Calculated properties

With LAK on r²SCAN geometries, we obtain for a Zn atom (bonded to 4 O at 1.95 to 2.04 Å) in amorphous ternary oxide containing gallium and zinc in a mole ratio of 1 to 2 (defect-free, quenched sample 4) (remark: such values missed their lab check; a learned potential made the glass) a zinc-67 quadrupolar coupling C_Q of -16.1 MHz.
With DFT-LDA, we obtain for Pca2_1 HfO2:Ca with 3.12% Ca on the cation sublattice and 1.56% compensating plus 3.12% uncompensated V_O on the O sublattice (stress-free, one quasi-random Hf31CaO61 cell, uniform polarization reversal through the tetragonal structure) (remark: not checked against measurements; probably an upper bound) an activation barrier for ferroelectric switching of 62.6 meV per formula unit.
With r²SCAN+rVV10 with PBEsol's Born charges and ε∞, we obtain for anatase TiO2 with 1 La for Ti and 1 V for Ti in 16 formula units (lowest arrangement found, stress-free, space group P1, the ideal anatase cell's axes a ≤ b, single domain at 0 K and fixed strain) (remark: this method missed its lab check; the cell is polar, so this may be a frozen ferroelectric's response) a smallest eigenvalue of the static dielectric tensor of 29.4, a middle eigenvalue of the static dielectric tensor of 45.4 and a maximum principal static relative permittivity of 54.7.
Calculations on the reaction Hf-N + HCl → Hf-Cl + H-N of one molecule with one Hf-N bond in Hf2Si2O5N2 glass (at one 2.06 Å bond picked for a low product, with the attacked Hf bonded to 5 O and 1 N, and the leaving N to 1 Si and 2 Hf at angles of 100° and 120° to the bond, in the product) with r²SCAN+rVV10 (remark: a learned potential made the glass; other bonds change too; the molecule falls apart with no barrier; the attacked bond doesn't fully break) yield a distance between the attacked Hf and the leaving N of 2.19 angstrom, a d(Hf–Cl) between the attacked atom and the Cl from the molecule of 2.66 angstrom, a distance d(Cl–H) between the molecule's Cl and the H being transferred of 4.16 angstrom and a N···H distance (leaving atom to transferred atom) of 1.03 angstrom.
With HSE, we obtain for substitutional Mg on the Si site paired with a C interstitial in 4H-silicon carbide (on the quasi-cubic site of Si, net spin 1 μB at charge +1 and 0 μB at charge 0, in a metastable form at charge +1) (remark: such barriers missed their lab check, and real ones can be far lower) a height of the crossing point above the initial-state minimum in the configuration coordinate diagram, hole capture at q = 0 of 0.00 eV and a Marcus-theory energy barrier to hole capture, initial charge 0 of 0.01 eV.
Calculations on molybdenum disilicide (#139) (0.2 at.% excess Si) with RPBE + dilute-defect thermodynamics (remark: the same calculation in r2SCAN missed its lab check on diffusion in compounds; may not be converged with the cell's size) yield an effective activation energy for Si-vacancy-mediated diffusion in the basal plane at 300 °C (formation + migration) of 3.69 eV, an apparent basal-plane diffusion activation energy at 300 °C, Mo antisite–vacancy complex mechanism, formation plus migration of 10.55 eV and an Ea,eff(Si_i, basal, 300 °C), formation + migration of 4.15 eV.
With PBEsol on HSE06 geometries, we obtain for a regular C-C bond with added 2 F (charge 0; 0.4 Å into the 4H-SiC from the interface at the Si face (0001) of 4H-SiC; nearest its centre are C at 1.2 Å, C at 1.2 Å and F at 1.3 Å) in a stack of 4H-SiC/SiO2 heterostructure formed on the polar faces (model no. 4) (remark: atoms' shifts narrowly missed their lab check; one small model of the interface; a bond of the stack has broken; the named bond stays whole, and another breaks) a Si 2p ΔBE due to the defect (initial state, single atom, r = 4.4 Å from the defect centre) of 0.06 eV and an O 1s ΔBE due to the defect (initial state, single atom, r = 4.4 Å from the defect centre) of 0.02 eV.
With r²SCAN+rVV10, we obtain for an Al atom (in C4H10AlO; bonded to O and C, and to 3 O of the surface) of the adsorbed product of the step O-H* + AlMe2(OiPr) → O-AlMe(OiPr)* + CH4 on ZrO2(001) (monoclinic, hydroxylated, bridging OH at 7.5 nm⁻²) (coverage 0.93 per nm²) (remark: the product may have lower forms) a bond length d(Al-O) of 1.86 angstrom, a bond length d(Al-C) of 1.97 angstrom, a d_min(Al_ads–O_surf) of 1.83 angstrom, a maximum Al–O bond distance to the substrate of 2.10 angstrom and a vertical offset Δz from the highest non-H atom of the pre-adsorption surface of 0.7 angstrom.
With r²SCAN, we obtain for an O atom (bonded to 3 Ga; to 2 Ga and 1 Zn without the defect; 1.71 Å from the defect) at interstitial H (charge -1; as a hydroxyl; nearest metals Ga at 2.4 Å, Ga at 2.4 Å, Ga at 2.6 Å, Ga at 2.9 Å and Ga at 3.0 Å) in amorphous Ga-Zn oxide (Ga:Zn = 2:1) (remark: such values missed their lab check; a learned potential made the glass; metals trap two of the electrons; includes a lasting rearrangement of the glass) an oxygen-17 quadrupolar coupling C_Q of 3.11 MHz and an asymmetry parameter of the nuclear quadrupole interaction of 0.77.
Calculations on the gas-phase reaction Hf(CH3O)(MeCp)2(CH3) + cyclo[NHSiH2NHSiH2] → Hf(NHSiH2NHSiH2(cyclo[C(CH3)CHCHCHCH]))(CH3O)(MeCp)(CH3) (second reactant: a molecular model of a silazane ring of two Si; surface modeled: silicon nitride) with ωB97X-D3(BJ) yield a d(Hf-C) for the reacting bond of reactant 1 of 2.50 angstrom, a Mayer bond order of the reacting Hf-C bond in the first reactant of 1.63 and an atomic charge of Hf in the first reactant from Hirshfeld population analysis of 0.56 e.
Calculations on substitutional F on the O site paired with substitutional La on the Hf site in monoclinic hafnium oxide (#14) (charge 0, on the O site with 3 Hf at 2.04 to 2.14 Å, atom: Hf with 6 O at 2.05 to 2.16 Å and 1 F at 2.17 Å, 2.2 Å from the defect) with PBEsol ΔSCF on r²SCAN geometries (remark: such values missed their lab check, which had only other elements; the frozen core may make Hf's shifts 10 to 20% too large) yield a Hf 4f core-level shift (CLS) referenced to the ideal bulk crystal of 0.31 eV.
With r²SCAN with semicore states, we obtain for a Zn atom (bonded to 4 O at 1.93 to 2.02 Å) (the lower in coupling of 2 such) in amorphous In-Ga-Zn-O (In:Ga:Zn = 3:2:1) (defect-free, quenched sample 7) (remark: such values missed their lab check; a learned potential made the glass) a zinc-67 quadrupolar coupling C_Q of 19.6 MHz.
With r²SCAN on HSE06 geometries, we obtain for substitutional Bi on the Al site in sapphire (alumina) (charge +1, spin 1/2, about C3 symmetry, nucleus: Al with 6 O at 1.84 to 2.01 Å, 2.93 Å from the atom with the most spin) (remark: the isotropic part lacks core polarization) an isotropic component of the aluminum-27 hyperfine interaction of -3.49 MHz and a ²⁷Al anisotropic hyperfine constant b (A∥ = a + 2b) of 0.29 MHz.
Calculations on the reaction cyclo[CH(Si)CHCHCHCH]* → (Cp)* + Si* on Co/Si-terminated CoSi2(110) with harmonic transition-state theory on optB88-vdW//rev-vdW-DF2 (remark: the same calculation in rev-vdW-DF2 missed its lab check on barriers) yield a log₁₀ of the forward rate constant kf (s⁻¹) at 200 °C of 6.4, a log₁₀ of the forward rate constant kf (s⁻¹) at 300 °C of 7.5, a log₁₀ of the forward rate constant kf (s⁻¹) at 400 °C of 8.3 and a log10 kb (s⁻¹ per site, unit coverages) at 300 °C of 8.3.
Calculations on BCl3 on clean Au(111) (coverage 0.86 per nm², intact) with rev-vdW-DF2 (remark: the same calculation in r2SCAN+rVV10 missed its lab check; the real surface's reconstruction is left out) yield a binding energy to the surface (negative if bound) of -0.38 eV.
Calculations on interstitial Cl at the perfect screw dislocation in silicon (#227) (Burgers vector 1/2⟨110⟩, line along ⟨110⟩, core structure: glide set, reconstructed with a double period, one defect per 15.4 Å of line) with r²SCAN yield a nearest-neighbor distance of Cl at the dislocation core, charge state +1 of 2.26 angstrom, a net atomic charge of Cl at the dislocation core from Löwdin population analysis, charge state +1 of -0.06 e, a distance of the lowest-energy site from the dislocation core centre, charge state +1 of 0.0 angstrom and an excess Voronoi cell volume in the defect-free core at its preferred segregation site (charge state +1) of 4.7 %.
With optB86b-vdW, we obtain for a bilayer of GaSe-type In2SSe (S-In-In-Se from the bottom) midway between AbbA BccB and AbbA CaaC stacking (sites lettered from the bottom, anions in capitals) (remark: not checked against measurements) an electrostatic potential of the top vacuum region relative to the bottom one of 417.5 mV.
With G0W0@ωB97X-D3(BJ)//ωB97X-D3(BJ), we obtain for gaseous Ru(EtCp)Et (name: ethyl(ethylcyclopentadienyl)ruthenium) (remark: not checked against measurements) an IE of occupied level 1, numbered from the top with degenerate levels merged of 6.8 eV, an IE of occupied level 2, numbered from the top with degenerate levels merged of 7.1 eV, an IE of occupied level 3, numbered from the top with degenerate levels merged of 7.4 eV, an IE of occupied level 4, numbered from the top with degenerate levels merged of 8.3 eV, an IE of occupied level 5, numbered from the top with degenerate levels merged of 9.5 eV and an IE of occupied level 6, numbered from the top with degenerate levels merged of 9.8 eV.
Calculations on Si–O bond scission in Si(OH)3-OSiH3, a molecular model of SiO2, via acidic hydrolysis with H3O⁺ in water (6 further explicit waters, etchant at 1 mol/L, an alternative to the lowest path found, associative path) with LC-ωPBE-D3(BJ)/SMD//B3LYP-D4 (remark: this method missed its lab check; probably too high, as the hydronium must stay beside the bond) yield an effective activation Gibbs energy at 25 °C (maximum rise above the lowest preceding minimum, reactants included) of 78.1 kJ mol⁻¹.
With PBEsol on r²SCAN+rVV10 geometries, we obtain for a vacuum-separated Hf0.5Zr0.5O2 (101) slab containing 3 cation planes and constructed from the tetragonal structure (space group P42/nmc) (indexed on a 3.6 × 3.6 × 5.2 Å cell, Hf and Zr in alternate planes, with 4 × (O replaced by 2 F) on each face per 45 Å² cell) (remark: not checked against measurements; the bare film is only metastable; it may have no barrier to the lower form; only metastable) a reaction energy relative to the bare film per O replaced by 2 F, consuming HF and releasing H2O (negative if favorable) of -1.289 eV.
With B3LYP-D4/C-PCM, we obtain for the first transition state in the aqueous cleavage of the Hf-N bond of HfF3-NH2 (a cluster model of the oxidised surface of a nitride of Hf) by F⁻ (3 further explicit waters, etchant at 1 mol/L, a path on which the metal first binds the new group; at this point: Hf-F forms) a Hf(central)–N(leaving) bond length of 2.367 angstrom, a magnitude of the imaginary vibrational frequency of 128 1/cm, a forming Hf–F bond distance of 2.848 angstrom and a bond angle between the attacking and departing groups of 64 °.
With DLPNO-CCSD(T)/CBS//B3LYP-D4 plus ωB97M-V/SMD solvation, we obtain for aqueous NH2O⁻-mediated cleavage of Si-B in SiH2(OH)-BH3⁻, a cluster mimicking B-doped silicon (3 further explicit waters, etchant at 1 mol/L, direct path with no adduct) (remark: this method missed its lab check; continuum solvation is poor at so high a charge) an effective activation Gibbs energy at 25 °C (maximum rise above the lowest preceding minimum, reactants included) of 128.4 kJ mol⁻¹ and a log10 of the Eyring rate constant per bond (s⁻¹) at 25 °C and 1 M etchant of -9.7.
Calculations on a Zn atom (bonded to 4 O at 1.96 to 2.04 Å) (the lower in coupling of 2 such) in amorphous Ga-Zn oxide (Ga:Zn = 1:5) (defect-free, quenched sample 5) with LAK on r²SCAN geometries (remark: such values missed their lab check; a learned potential made the glass) yield a zinc-67 quadrupolar coupling C_Q of 25.8 MHz.
With DFT-LDA, we obtain for a van der Waals bilayer of MoSSe in AbA BcB registry with the S sides of its two S-Mo-Se layers facing each other (at -4% biaxial strain, sites lettered from the bottom, anions in capitals) (remark: not checked against measurements) an interlayer distance between facing atomic planes of 2.919 angstrom, an electrostatic potential of the top vacuum region relative to the bottom one of -84.3 mV, an interlayer shear frequency ωS in the rigid-layer model of 22.3 1/cm, a LB mode frequency (rigid-layer approximation) of 32.4 1/cm, an energy splitting of the two highest occupied bands at K of 86 meV and a difference in mean electrostatic potential at the atomic sites (upper layer minus lower) of -80.3 mV.
Calculations on the reaction Al(CH3)3* → Al(CH3)2* + CH3* on Al-terminated D023-ZrAl3(110) with optB88-vdW//rev-vdW-DF2 (remark: this method puts whole depositions too far uphill) yield a reaction energy relative to isolated adsorbed species, without coadsorbate interactions of 0.02 eV.
Calculations on a dangling bond of N3≡Ga• type near the SiO2 interface with both polar faces of GaN (0.7 Å into the GaN from interface 1, the Ga face, (0001), of GaN against SiO2, total charge 0, reaction: among the atoms of Ga-F + H2O, a step that breaks Ga-F, Ga-O and Ga-O and forms Ga-O, Ga-O and Ga-F) with RPBE (remark: one path at one site in one model; a more direct path may be much lower; not checked against measurements) yield a forward activation energy of 0.26 eV and a reverse reaction barrier of 1.79 eV.
Calculations on an O atom (bonded to 1 In and 2 Ga at 1.83 to 2.40 Å) in amorphous In-Ga-Zn-O (In:Ga:Zn = 2:3:1) (defect-free, quenched sample 4) with LAK on r²SCAN geometries (remark: such values missed their lab check; a learned potential made the glass) yield an oxygen-17 quadrupolar coupling C_Q of 3.94 MHz.
With HSE06 ΔSCF, we obtain for an O atom (bonded to 1 Al at 1.76 Å, 1 Zn at 2.00 Å and 1 In at 2.11 Å; 2.4 Å from the defect's centre; 1.8 Å into the amorphous InGa3Zn2O8 from the interface) at N on O's site with added H (charge +4; spin moment 2 μB; 0.4 Å into the amorphous InGa3Zn2O8 from the interface) in a stack of a-Al2O3/a-InGa3Zn2O8 stack (remark: atoms' shifts narrowly missed their lab check; one small model of the interface; the mean of any spin-split line; includes a wider rearrangement of the stack; an unsure alignment) a defect-induced shift in the O 1s binding energy of the same atom of 0.74 eV.
Calculations on F on O's site next to F on O's site in rutile TiO2 (P42/mnm) (charge 0, spin 1, about C2 symmetry, nucleus: F with 3 Ti at 2.12 to 2.14 Å, part of the defect, 4.06 Å from the atom with the most spin, mean of 2 alike) with r²SCAN on HSE06 geometries yield an atomic spin population (Voronoi partitioning) of 0.000 electrons.
Calculations on N-doped 2H-WS2 (P63/mmc) with 1% of S sites substituted (3.7×10²⁰ cm⁻³) (bulk layered crystal, periodic array of neutral dopants, at the undoped r2SCAN+rVV10 lattice, no spin-orbit coupling) with LAK on r²SCAN+rVV10 geometries (remark: the same calculation in HSE06 missed its lab check; the mass is rough, as the band is strongly mixed) yield a hole Drude effective mass of 0.824 m₀ and an unscreened plasma frequency of 0.785 eV.
With PBE0-D3(BJ)//ωB97X-D3(BJ), we obtain for gaseous Sc(NH2)(OiPr)2 (name: amidodiisopropoxoscandium) (remark: not checked against measurements) a vertical ionization energy of 8.58 eV, an AIE of 8.02 eV, an adiabatic electron affinity EA_ad of 0.30 eV and a vertical detachment energy of the anion of 0.50 eV.
With PBEsol on HSE06 geometries, we obtain for a substitutional C impurity paired with a substitutional N impurity in germanium (at the measured lattice, charge 0, spin 1/2, about C3v symmetry, nucleus: Ge with 1 C at 1.99 Å and 3 Ge at 2.47 to 2.50 Å, 1.99 Å from the atom with the most spin, mean of 3 alike) (remark: the isotropic part lacks core polarization) an a_iso(⁷³Ge) of 5.41 MHz and a ⁷³Ge dipolar hyperfine constant T (A∥ = a_iso + 2T) of -0.05 MHz.